Relaxed structures from a DFT study of an O vacancy near the interface of orthorhombic Hf0.5Zr0.5O2(100) on amorphous Al2O3

They can include metastable forms and reference structures, such as a clean host or a free molecule. Learned potentials proposed many of the starting structures, and made any amorphous part.

A periodic cell (Al54Hf25O180Zr25, charge +2), relaxed in r2SCAN:
284
Lattice="11.3069 0 0 0.0483 11.343 0 0 0 24.4208" pbc="T T T"
O 7.115 3.96 0.034
O 6.213 1.587 0.086
O 8.618 6.137 0.149
O 3.622 8.186 0.101
O 7.484 8.733 0.128
O 4.497 10.774 0.091
O 1.389 3.417 0.164
O 4.698 4.482 0.227
O 10.077 10.095 0.366
O 9.008 2.183 0.497
O 11.13 6.463 0.513
O 1.826 10.988 0.519
Zr 6.443 11.075 0.924
Zr 4.144 6.386 1.043
Zr 1.922 1.654 1.127
Zr 8.873 4.26 1.131
Zr 11.107 8.34 1.217
Hf 5.552 3.032 1.448
Hf 1.075 5.075 1.405
Hf 9.886 0.622 1.532
Hf 7.55 7.224 1.495
Hf 3.262 9.729 1.454
O 3.798 1.813 1.809
O 8.185 10.95 1.972
O 10.656 4.041 2.074
O 1.562 8.584 2.056
O 5.935 6.18 2.234
O 9.451 7.922 2.409
O 0.425 1.133 2.489
O 2.803 5.632 2.517
O 5.104 10.2 2.468
O 7.322 3.403 2.554
O 6.08 1.207 2.699
O 3.881 7.989 2.732
O 1.644 3.387 2.778
O 8.379 5.671 2.792
O 10.608 10.253 2.836
O 0.385 6.394 3.106
O 7.115 8.535 3.124
O 2.662 10.927 3.125
O 9.409 1.749 3.223
O 4.892 3.934 3.216
Zr 4.37 0.628 3.707
Zr 8.829 9.658 3.692
Zr 11.158 2.886 3.767
Zr 6.607 5.118 3.849
Zr 2.128 7.415 3.773
Hf 7.57 1.831 4.06
Hf 3.085 4.071 4.096
Hf 9.89 6.364 4.061
Hf 5.343 8.639 4.08
Hf 0.822 10.89 4.077
O 3.195 2.007 4.633
O 0.959 8.854 4.641
O 7.725 11.102 4.631
O 10.017 4.335 4.67
O 5.474 6.603 4.723
O 0.172 1.264 5.132
O 2.432 5.805 5.121
O 9.235 8.088 5.094
O 4.713 10.374 5.129
O 6.958 3.519 5.188
O 5.811 1.294 5.376
O 1.323 3.533 5.404
O 8.096 5.83 5.398
O 3.568 8.11 5.38
O 10.367 10.366 5.407
O 8.859 2.009 5.835
O 4.369 4.272 5.848
O 11.144 6.555 5.815
O 6.637 8.833 5.841
O 2.114 11.062 5.843
Zr 1.979 1.769 6.391
Zr 8.765 4.069 6.401
Zr 4.241 6.343 6.395
Zr 11.029 8.622 6.365
Zr 6.529 10.89 6.379
Hf 10.015 0.61 6.697
Hf 5.52 2.861 6.739
Hf 0.972 5.121 6.702
Hf 7.781 7.41 6.721
Hf 3.299 9.682 6.725
O 3.81 1.71 7.335
O 10.595 3.951 7.32
O 6.089 6.272 7.331
O 1.578 8.553 7.277
O 8.348 10.805 7.313
O 0.481 1.092 7.747
O 2.735 5.635 7.7
O 7.281 3.39 7.78
O 9.544 7.943 7.77
O 5.08 10.171 7.82
O 6.179 1.121 8.041
O 1.625 3.353 8.05
O 8.487 5.644 7.999
O 3.964 7.898 8.005
O 10.71 10.183 7.991
O 9.42 1.713 8.507
O 4.92 3.987 8.506
O 0.393 6.258 8.451
O 7.207 8.488 8.547
O 2.726 10.771 8.509
Zr 2.132 7.381 8.948
Zr 4.426 0.542 9.045
Zr 6.663 5.139 9.012
Zr 8.92 9.723 9.027
Zr 11.126 2.832 9.054
Hf 3.107 3.926 9.333
Hf 9.919 6.379 9.335
Hf 0.86 10.812 9.277
Hf 7.62 1.806 9.423
Hf 5.403 8.528 9.421
O 0.924 8.787 9.884
O 3.218 1.922 9.962
O 10.124 4.358 10.045
O 7.701 11.077 10.009
O 5.467 6.505 10.065
O 2.439 5.676 10.218
O 0.224 1.16 10.327
O 7.046 3.562 10.346
O 9.361 8.141 10.422
O 8.106 5.904 10.541
O 3.457 8.047 10.575
O 4.802 10.267 10.556
O 10.338 10.431 10.618
O 5.761 1.313 10.726
O 1.33 3.437 10.741
O 8.902 1.987 11.17
O 4.357 4.188 11.235
O 11.105 6.598 11.212
O 6.649 8.672 11.23
O 2.15 10.853 11.197
Zr 3.943 6.189 11.524
Zr 1.908 1.501 11.553
Zr 8.612 4.14 11.643
Zr 11.155 8.764 11.636
Zr 6.554 10.825 11.743
Hf 0.732 4.988 11.891
Hf 8.108 7.461 11.922
Hf 3.456 9.488 12.104
Hf 10.043 0.603 12.164
Hf 5.33 2.691 12.235
O 10.393 4.122 12.726
O 2.254 5.982 12.715
O 8.477 10.631 12.703
O 3.429 1.943 12.811
O 1.607 8.493 12.814
O 0.398 1.639 12.941
O 7.096 3.366 12.966
O 8.179 5.742 13.037
O 4.217 7.574 13.041
O 11.185 10.34 13.088
O 6.124 0.897 13.207
O 9.736 8.086 13.15
O 5.242 9.825 13.346
O 7.402 8.221 13.77
O 9.427 1.928 13.917
O 1.342 3.894 13.898
O 2.897 10.424 13.881
Al 10.955 2.946 13.984
Al 5.67 7.996 13.989
O 4.39 3.837 14.115
Al 1.921 7.107 14.092
Al 8.677 9.512 14.105
Al 2.878 2.922 14.199
Al 1.229 9.945 14.215
Al 7.93 2.72 14.365
O 0.259 6.359 14.539
O 5.9 6.158 14.579
Al 7.653 5.763 14.732
Al 10.168 7.387 14.804
Al 6.374 0.33 14.855
Al 4.451 5.254 15.128
Al 4.184 10.037 15.073
O 2.743 5.891 15.277
O 1.592 8.445 15.29
O 7.721 10.51 15.263
O 8.096 4.161 15.39
Al 0.94 4.92 15.436
O 10.024 9.088 15.405
O 6.999 1.81 15.485
O 2.264 2.17 15.568
O 10.79 3.834 15.621
O 5.16 8.526 15.563
O 0.766 11.013 15.626
O 8.867 6.642 15.713
O 4.988 0.051 15.846
Al 1.605 0.956 16.541
O 3.186 10.014 16.556
Al 10.995 10.024 16.597
Al 9.341 3.965 16.686
O 4.431 4.954 16.883
Al 2.2 8.679 16.971
Al 8.162 10.302 16.975
Al 6.048 8.157 17.075
Al 7.286 1.988 17.191
O 1.188 5.247 17.216
O 9.03 2.322 17.324
O 7.798 8.63 17.343
O 6.611 6.452 17.361
O 9.76 10.911 17.427
Al 2.932 5.699 17.499
Al 4.3 11.07 17.538
O 7.233 0.295 17.736
Al 8.523 6.897 17.679
O 0.397 1.373 17.778
O 3.107 7.422 17.757
O 0.699 9.212 17.805
O 2.763 0.724 17.872
O 6.383 3.225 17.869
Al 5.901 4.865 17.886
O 5.305 9.479 17.941
O 8.96 5.098 17.976
O 10.317 7.181 18.217
Al 10.036 1.175 18.299
Al 0.208 5.887 18.576
O 5.027 0.325 19.05
Al 1.598 1.134 19.192
O 3.118 5.384 19.297
Al 11.329 8.368 19.294
Al 6.868 0.147 19.461
O 1.212 7.039 19.452
O 5.834 4.967 19.649
Al 4.989 9.28 19.637
O 1.656 2.897 19.731
O 7.962 6.832 19.692
O 10.189 2.187 19.801
O 10.837 4.79 19.767
Al 3.052 7.287 19.771
O 4.995 7.526 19.838
O 3.206 9.242 19.846
O 8.812 0.24 19.913
Al 9.024 5.168 19.95
O 0.501 11.211 19.981
O 9.802 8.93 20.12
Al 3.042 3.915 20.239
O 4.433 2.862 20.323
O 8.087 3.745 20.307
Al 6.287 6.481 20.334
O 6.815 1.659 20.364
Al 0.078 3.266 20.426
O 6.44 10.048 20.355
O 2.715 0.589 20.531
Al 4.392 1.114 20.474
Al 6.249 3.405 20.461
Al 8.593 2.035 20.634
Al 10.23 10.616 20.652
Al 2.028 10.273 20.753
O 0.803 8.959 20.961
Al 8.889 7.724 21.137
O 9.295 6.02 21.559
O 3.024 7.198 21.787
O 2.513 4.319 21.932
O 4.986 0.318 21.969
O 7.729 8.72 22.048
O 0.218 2.791 22.125
O 6.391 6.273 22.069
Al 6.311 10.324 22.106
O 6.202 3.534 22.273
O 8.728 2.084 22.403
O 0.456 6.364 22.429
Al 0.264 8.123 22.399
O 2.764 10.122 22.42
O 10.267 10.592 22.401
O 5.279 8.915 22.533
Al 2.12 5.923 22.637
Al 3.576 8.575 22.797
Al 1.796 3.001 22.915
O 9.861 8.008 22.897
Al 3.633 0.151 23.124
Al 6.567 7.799 23.109
Al 10.049 6.019 23.284
O 2.741 1.624 23.398
Al 7.26 2.499 23.363
Al 10.187 2.48 23.416
Al 6.046 4.99 23.399
Al 8.843 9.602 23.398
O 7.438 10.897 23.367
O 10.033 4.241 23.767
O 0.815 8.951 23.817
Al 0.25 10.692 23.803
O 11.161 1.105 24.218
O 5.925 6.69 24.334
O 2.417 5.848 24.365

A periodic cell (Al54Hf25O180Zr25), relaxed in r2SCAN:
284
Lattice="11.3069 0 0 0.0483 11.343 0 0 0 24.4208" pbc="T T T"
O 7.113 3.955 0.022
O 6.196 1.593 0.077
O 3.617 8.182 0.112
O 7.516 8.698 0.116
O 4.486 10.775 0.09
O 1.384 3.405 0.157
O 4.694 4.48 0.219
O 8.62 6.12 0.155
O 10.08 10.079 0.379
O 9.002 2.178 0.506
O 11.13 6.45 0.509
O 1.814 10.983 0.521
Zr 6.426 11.094 0.934
Zr 1.913 1.647 1.131
Zr 8.865 4.25 1.141
Zr 4.141 6.386 1.051
Zr 11.104 8.319 1.229
Hf 1.075 5.067 1.412
Hf 9.879 0.615 1.545
Hf 5.542 3.039 1.453
Hf 7.55 7.215 1.504
Hf 3.255 9.733 1.461
O 3.79 1.821 1.795
O 8.171 10.948 1.961
O 10.652 4.043 2.068
O 1.553 8.595 2.063
O 5.929 6.169 2.228
O 9.443 7.921 2.413
O 0.418 1.136 2.492
O 2.797 5.638 2.523
O 5.096 10.21 2.465
O 7.311 3.409 2.551
O 6.069 1.216 2.697
O 3.869 7.998 2.736
O 1.635 3.396 2.78
O 8.371 5.671 2.794
O 10.582 10.268 2.858
O 0.376 6.409 3.095
O 7.099 8.538 3.109
O 2.65 10.94 3.121
O 9.398 1.758 3.219
O 4.878 3.936 3.214
Zr 4.356 0.64 3.723
Zr 8.809 9.66 3.71
Zr 11.149 2.893 3.781
Zr 2.118 7.429 3.79
Zr 6.593 5.13 3.866
Hf 7.561 1.843 4.072
Hf 3.075 4.085 4.112
Hf 9.884 6.372 4.072
Hf 5.333 8.656 4.091
Hf 0.81 10.899 4.097
O 3.179 2.022 4.624
O 0.953 8.863 4.647
O 7.717 11.118 4.621
O 10.004 4.34 4.659
O 5.451 6.616 4.707
O 0.154 1.279 5.131
O 2.418 5.824 5.13
O 9.221 8.097 5.089
O 4.693 10.392 5.122
O 6.943 3.532 5.187
O 5.804 1.308 5.374
O 1.315 3.552 5.41
O 8.093 5.836 5.39
O 3.562 8.127 5.392
O 10.369 10.372 5.431
O 8.847 2.023 5.83
O 4.355 4.293 5.843
O 11.135 6.565 5.809
O 6.63 8.853 5.81
O 2.097 11.081 5.84
Zr 1.958 1.789 6.413
Zr 8.753 4.086 6.419
Zr 4.232 6.367 6.419
Zr 11.017 8.631 6.405
Zr 6.512 10.907 6.395
Hf 9.989 0.618 6.722
Hf 0.969 5.146 6.729
Hf 7.768 7.426 6.722
Hf 5.503 2.88 6.752
Hf 3.265 9.697 6.751
O 3.795 1.722 7.305
O 10.591 3.979 7.302
O 6.079 6.273 7.288
O 1.549 8.578 7.298
O 8.326 10.824 7.305
O 0.463 1.11 7.742
O 2.737 5.658 7.718
O 7.268 3.411 7.774
O 9.528 7.952 7.762
O 5.054 10.203 7.804
O 6.156 1.154 8.042
O 8.459 5.672 8.001
O 3.915 7.944 8.032
O 10.664 10.201 8.03
O 1.622 3.391 8.065
O 9.408 1.761 8.489
O 4.903 4 8.502
O 0.377 6.292 8.453
O 7.173 8.521 8.468
O 2.693 10.812 8.507
Zr 6.64 5.16 9.036
Zr 2.127 7.378 9.03
Zr 4.399 0.587 9.057
Zr 11.116 2.865 9.063
Zr 8.862 9.719 9.08
Hf 0.832 10.82 9.304
Hf 7.616 1.848 9.426
Hf 3.102 4.016 9.38
Hf 9.889 6.398 9.364
Hf 5.397 8.586 9.424
O 5.451 6.564 9.94
O 0.94 8.814 9.924
O 3.205 1.977 9.951
O 10.073 4.367 10.001
O 7.711 11.165 9.975
O 0.199 1.19 10.316
O 2.438 5.727 10.251
O 7.022 3.579 10.364
O 9.297 8.121 10.412
O 4.741 10.335 10.518
O 8.074 5.882 10.563
O 10.309 10.442 10.636
O 5.74 1.352 10.725
O 1.313 3.478 10.739
O 3.536 8.052 10.69
O 6.76 8.891 11.046
O 8.896 2.014 11.173
O 11.131 6.613 11.184
O 2.113 10.916 11.198
O 4.385 4.261 11.252
Zr 1.883 1.557 11.546
Zr 8.631 4.165 11.67
Zr 4.155 6.302 11.693
Zr 11.054 8.755 11.656
Zr 6.521 10.873 11.72
Hf 0.817 5.063 11.899
Hf 7.844 7.414 11.975
Hf 3.395 9.551 12.113
Hf 10.013 0.614 12.182
Hf 5.34 2.748 12.225
O 10.458 4.133 12.671
O 2.368 5.926 12.745
O 8.45 10.682 12.713
O 3.432 1.968 12.772
O 1.511 8.535 12.796
O 0.389 1.639 12.951
O 7.101 3.391 12.981
O 8.287 5.717 13.104
O 9.675 8.084 13.142
O 11.116 10.356 13.125
O 6.129 0.932 13.228
O 5.202 9.823 13.2
O 3.836 7.694 13.419
Al 5.64 7.818 13.841
O 7.393 8.256 13.843
O 9.422 1.979 13.92
O 1.372 3.87 13.922
O 2.869 10.444 13.904
Al 10.966 2.982 13.958
O 4.416 3.801 14.135
Al 2.104 7.162 14.052
Al 8.689 9.511 14.085
Al 2.898 2.899 14.193
Al 1.201 9.916 14.201
Al 7.911 2.732 14.379
O 0.316 6.371 14.468
O 5.915 6.084 14.72
Al 10.187 7.36 14.749
Al 7.673 5.755 14.756
Al 6.408 0.338 14.854
Al 4.224 9.957 15.006
Al 4.472 5.182 15.188
O 1.589 8.426 15.294
O 7.79 10.557 15.269
O 8.08 4.152 15.43
Al 0.969 4.963 15.409
O 2.76 5.825 15.36
O 10.045 9.057 15.414
O 6.989 1.824 15.518
O 5.274 8.521 15.469
O 2.362 2.102 15.563
O 10.802 3.876 15.596
O 0.777 10.981 15.641
O 8.925 6.606 15.738
O 5.07 11.329 15.813
Al 1.663 0.902 16.512
O 3.242 9.941 16.524
Al 11.021 9.97 16.599
Al 9.366 3.998 16.663
O 4.455 4.892 16.941
Al 6.119 8.152 16.979
Al 2.218 8.644 16.953
Al 8.216 10.307 16.967
Al 7.322 1.991 17.211
O 1.171 5.23 17.226
O 9.073 2.336 17.28
O 7.858 8.632 17.328
O 6.651 6.456 17.388
Al 2.929 5.663 17.471
O 9.819 10.91 17.453
Al 4.341 11.003 17.494
O 0.474 1.402 17.746
Al 8.558 6.889 17.672
O 7.303 0.295 17.763
O 3.098 7.384 17.771
O 0.727 9.177 17.819
O 2.79 0.634 17.862
O 6.437 3.215 17.944
Al 5.944 4.863 17.902
O 5.346 9.419 17.913
O 8.972 5.083 17.995
Al 10.118 1.215 18.195
O 10.334 7.154 18.252
Al 0.219 5.854 18.598
O 5.056 0.282 19.013
Al 1.641 1.093 19.176
O 3.109 5.348 19.294
Al 0.045 8.341 19.308
Al 6.894 0.098 19.476
O 1.216 7.001 19.492
Al 4.993 9.233 19.601
O 1.66 2.848 19.743
O 5.853 4.963 19.665
O 7.974 6.822 19.711
O 10.177 2.102 19.77
O 10.841 4.732 19.772
Al 3.058 7.247 19.759
O 3.213 9.212 19.829
O 4.985 7.492 19.863
Al 9.03 5.139 19.955
O 0.522 11.193 19.975
O 8.745 0.161 20.054
O 9.827 8.908 20.132
Al 3.04 3.884 20.237
O 4.436 2.837 20.301
O 8.111 3.698 20.311
Al 6.301 6.477 20.342
Al 4.438 1.084 20.445
O 6.789 1.629 20.364
Al 0.064 3.196 20.409
Al 6.26 3.383 20.431
O 6.415 10.004 20.355
O 2.755 0.555 20.516
Al 8.581 1.968 20.641
Al 2.051 10.248 20.746
Al 10.24 10.6 20.661
O 0.823 8.944 20.972
Al 8.902 7.705 21.14
O 9.309 5.997 21.561
O 3.037 7.174 21.802
O 2.506 4.294 21.932
O 5.003 0.301 21.964
O 7.742 8.714 22.044
O 0.198 2.753 22.117
O 6.416 6.266 22.077
Al 6.323 10.297 22.104
O 6.194 3.532 22.255
O 8.715 2.067 22.411
O 0.463 6.351 22.435
Al 0.274 8.111 22.408
O 2.782 10.1 22.416
O 10.295 10.572 22.413
Al 2.125 5.902 22.64
O 5.294 8.898 22.561
Al 3.59 8.556 22.804
Al 1.778 2.977 22.908
O 9.868 7.99 22.897
Al 3.641 0.142 23.106
Al 6.588 7.786 23.117
Al 7.24 2.5 23.35
Al 10.055 6.001 23.288
O 2.728 1.603 23.383
Al 10.171 2.465 23.425
Al 6.043 4.985 23.395
Al 8.85 9.588 23.407
O 7.435 10.878 23.381
O 10.032 4.225 23.767
O 0.819 8.935 23.83
Al 0.252 10.678 23.818
O 11.15 1.095 24.227
O 5.918 6.684 24.333
O 2.417 5.836 24.37

A periodic cell (Al54Hf25O180Zr25, charge +1, net moment 1 μB), relaxed in r2SCAN:
284
Lattice="11.3069 0 0 0.0483 11.343 0 0 0 24.4208" pbc="T T T"
O 7.116 3.962 0.033
O 6.209 1.592 0.085
O 3.622 8.187 0.106
O 7.499 8.722 0.123
O 4.495 10.776 0.091
O 1.392 3.416 0.164
O 4.698 4.484 0.223
O 8.621 6.134 0.154
O 10.079 10.094 0.371
O 9 2.183 0.496
O 11.132 6.462 0.514
O 1.823 10.99 0.519
Zr 6.436 11.087 0.932
Zr 4.145 6.389 1.047
Zr 1.919 1.654 1.132
Zr 8.871 4.26 1.138
Zr 11.105 8.336 1.223
Hf 1.077 5.075 1.41
Hf 9.883 0.623 1.539
Hf 5.549 3.038 1.452
Hf 7.55 7.224 1.5
Hf 3.26 9.733 1.457
O 3.796 1.819 1.803
O 8.18 10.953 1.968
O 10.656 4.042 2.07
O 1.558 8.591 2.059
O 5.935 6.176 2.23
O 9.449 7.925 2.412
O 0.422 1.137 2.49
O 2.802 5.638 2.52
O 5.101 10.207 2.467
O 7.319 3.408 2.554
O 6.075 1.213 2.7
O 3.876 7.996 2.733
O 1.64 3.394 2.781
O 8.377 5.674 2.794
O 10.597 10.263 2.846
O 0.382 6.401 3.105
O 7.108 8.539 3.118
O 2.656 10.935 3.123
O 9.404 1.757 3.219
O 4.886 3.937 3.215
Zr 4.364 0.635 3.717
Zr 8.821 9.661 3.703
Zr 11.155 2.892 3.776
Zr 2.125 7.423 3.783
Zr 6.601 5.126 3.858
Hf 7.566 1.838 4.066
Hf 3.082 4.08 4.105
Hf 9.888 6.37 4.069
Hf 5.339 8.649 4.087
Hf 0.817 10.896 4.088
O 3.187 2.016 4.629
O 0.956 8.859 4.645
O 7.722 11.111 4.628
O 10.012 4.339 4.665
O 5.459 6.61 4.711
O 0.164 1.273 5.131
O 2.425 5.816 5.125
O 9.229 8.094 5.095
O 4.703 10.383 5.126
O 6.951 3.526 5.186
O 5.809 1.3 5.375
O 1.32 3.544 5.409
O 8.096 5.834 5.394
O 3.566 8.12 5.388
O 10.369 10.37 5.419
O 8.855 2.017 5.831
O 4.363 4.284 5.845
O 11.139 6.561 5.818
O 6.633 8.842 5.826
O 2.103 11.071 5.843
Zr 1.97 1.78 6.404
Zr 8.758 4.079 6.411
Zr 4.237 6.355 6.408
Zr 11.026 8.628 6.387
Zr 6.519 10.898 6.389
Hf 10.002 0.615 6.71
Hf 5.512 2.87 6.744
Hf 0.972 5.135 6.717
Hf 7.776 7.419 6.723
Hf 3.279 9.688 6.741
O 3.803 1.714 7.318
O 10.592 3.967 7.312
O 6.087 6.271 7.299
O 1.562 8.561 7.293
O 8.338 10.814 7.311
O 0.471 1.103 7.744
O 2.737 5.647 7.707
O 7.275 3.398 7.772
O 9.542 7.946 7.773
O 5.064 10.188 7.811
O 6.167 1.136 8.043
O 8.473 5.658 8.001
O 3.933 7.925 8.024
O 10.689 10.193 8.011
O 1.626 3.373 8.059
O 9.413 1.736 8.499
O 4.914 3.989 8.502
O 0.391 6.267 8.466
O 7.192 8.504 8.506
O 2.706 10.793 8.51
Zr 6.648 5.15 9.023
Zr 2.134 7.375 9
Zr 4.41 0.566 9.053
Zr 11.121 2.851 9.056
Zr 8.893 9.719 9.051
Hf 0.844 10.818 9.293
Hf 7.616 1.821 9.425
Hf 3.111 3.978 9.357
Hf 9.902 6.385 9.353
Hf 5.399 8.557 9.422
O 0.937 8.8 9.912
O 3.211 1.953 9.958
O 10.096 4.36 10.03
O 5.448 6.535 9.97
O 7.7 11.112 9.992
O 2.493 5.714 10.234
O 0.207 1.179 10.319
O 7.039 3.567 10.348
O 9.309 8.123 10.429
O 4.758 10.31 10.535
O 8.085 5.885 10.553
O 10.321 10.433 10.626
O 5.752 1.332 10.729
O 1.319 3.47 10.736
O 3.518 8.046 10.663
O 6.683 8.781 11.135
O 8.893 1.991 11.177
O 11.119 6.604 11.196
O 2.123 10.896 11.199
O 4.375 4.215 11.251
Zr 1.887 1.541 11.547
Zr 4.053 6.238 11.63
Zr 11.095 8.756 11.648
Zr 8.614 4.142 11.657
Zr 6.528 10.838 11.728
Hf 0.752 5.017 11.907
Hf 7.972 7.425 11.947
Hf 3.402 9.532 12.108
Hf 10.022 0.602 12.181
Hf 5.326 2.707 12.241
O 10.416 4.113 12.709
O 2.306 5.924 12.718
O 8.454 10.647 12.71
O 3.421 1.948 12.795
O 1.55 8.52 12.792
O 0.388 1.633 12.946
O 7.097 3.358 12.977
O 8.245 5.713 13.078
O 9.682 8.075 13.14
O 11.142 10.34 13.108
O 6.096 0.886 13.223
O 3.916 7.611 13.333
O 5.205 9.769 13.255
O 7.37 8.224 13.802
O 9.426 1.943 13.932
O 1.353 3.873 13.913
Al 5.62 7.905 13.935
O 2.878 10.441 13.897
Al 10.962 2.955 13.983
Al 2.098 7.141 14.048
O 4.404 3.799 14.135
Al 8.669 9.495 14.094
Al 2.88 2.899 14.204
Al 1.212 9.921 14.208
Al 7.928 2.728 14.379
O 0.307 6.373 14.483
O 5.899 6.117 14.638
Al 7.664 5.759 14.747
Al 10.188 7.363 14.764
Al 6.391 0.332 14.862
Al 4.191 9.999 15.051
Al 4.464 5.201 15.163
O 2.756 5.838 15.322
O 1.628 8.427 15.28
O 7.747 10.52 15.266
O 8.088 4.156 15.421
Al 0.957 4.956 15.414
O 10.04 9.062 15.397
O 6.997 1.815 15.5
O 5.214 8.531 15.533
O 2.299 2.12 15.568
O 10.798 3.86 15.613
O 0.768 10.985 15.634
O 8.901 6.626 15.72
O 5 0.018 15.831
Al 1.622 0.918 16.536
O 3.21 9.986 16.554
Al 10.999 9.99 16.594
Al 9.36 3.972 16.685
O 4.449 4.918 16.916
Al 6.082 8.155 17.04
Al 2.211 8.659 16.958
Al 8.181 10.3 16.972
Al 7.307 1.99 17.201
O 1.179 5.248 17.218
O 9.053 2.321 17.318
O 7.827 8.627 17.338
O 6.633 6.45 17.37
O 9.781 10.899 17.434
Al 2.933 5.682 17.478
Al 4.318 11.044 17.523
O 7.257 0.294 17.741
Al 8.545 6.892 17.669
O 0.42 1.369 17.773
O 3.111 7.405 17.76
O 0.711 9.19 17.804
O 2.774 0.688 17.874
O 6.412 3.217 17.91
Al 5.926 4.862 17.899
O 5.33 9.458 17.936
O 8.972 5.092 17.987
O 10.325 7.171 18.237
Al 10.06 1.171 18.283
Al 0.218 5.878 18.585
O 5.041 0.314 19.038
Al 1.614 1.12 19.187
O 3.117 5.371 19.292
Al 11.341 8.359 19.299
Al 6.88 0.134 19.462
O 1.219 7.029 19.468
Al 4.998 9.262 19.627
O 1.664 2.882 19.735
O 5.843 4.965 19.661
O 7.97 6.828 19.703
O 10.197 2.168 19.798
O 10.847 4.777 19.775
Al 3.06 7.27 19.76
O 3.216 9.232 19.842
O 8.811 0.224 19.932
O 4.998 7.514 19.851
Al 9.033 5.162 19.953
O 0.512 11.203 19.98
O 9.813 8.924 20.127
Al 3.049 3.906 20.237
O 4.44 2.852 20.319
O 8.101 3.733 20.311
Al 6.298 6.479 20.341
O 6.82 1.647 20.368
Al 0.084 3.25 20.424
O 6.44 10.038 20.357
O 2.729 0.578 20.529
Al 4.407 1.103 20.464
Al 6.26 3.395 20.454
Al 8.6 2.02 20.635
Al 10.241 10.609 20.656
Al 2.041 10.263 20.751
O 0.812 8.956 20.967
Al 8.897 7.718 21.139
O 9.305 6.014 21.564
O 3.033 7.191 21.793
O 2.518 4.314 21.932
O 4.992 0.313 21.967
O 7.737 8.719 22.048
O 0.219 2.784 22.127
O 6.404 6.271 22.075
Al 6.317 10.319 22.107
O 6.209 3.532 22.27
O 8.732 2.079 22.404
O 0.463 6.361 22.434
Al 0.271 8.12 22.405
O 2.774 10.114 22.42
O 10.275 10.591 22.405
O 5.288 8.911 22.542
Al 2.126 5.918 22.638
Al 3.585 8.569 22.799
Al 1.798 2.998 22.916
O 9.867 8.005 22.9
Al 3.637 0.15 23.118
Al 6.578 7.796 23.113
Al 10.054 6.015 23.288
O 2.74 1.619 23.394
Al 7.266 2.499 23.367
Al 10.187 2.479 23.419
Al 6.048 4.988 23.399
Al 8.846 9.599 23.403
O 7.439 10.893 23.373
O 10.035 4.238 23.77
O 0.817 8.95 23.823
Al 0.251 10.691 23.809
O 11.158 1.106 24.223
O 5.923 6.691 24.335
O 2.419 5.846 24.367
